Simulation summary

At the r2SCAN on r2SCAN+rVV10 geometries level, the 7-cation-layer free-standing (0001) slab of hexagonal wurtzite ZnO (P63mc) (2×2 periodicity with 2 × (OH⁻ on the positive-polarization face + H⁺ on the negative-polarization face), Be_Zn doping of 1 per 36 Å² cell in the outermost cation layer at the positive-polarization face) (remark: not checked against measurements; sensitive to the arrangement of H) shows a change on doping in the vacuum-level step (polarization's positive face minus polarization's negative face) of 0.99 eV.